Computed values

Cu10InSn (C2/m) / DFT (LDA) (remark: doubtful: it includes the strain energy of another functional's geometry) / energy of mixing from Cu5Sn and Cu5In in the Cmmm structure -2.067 meV/atom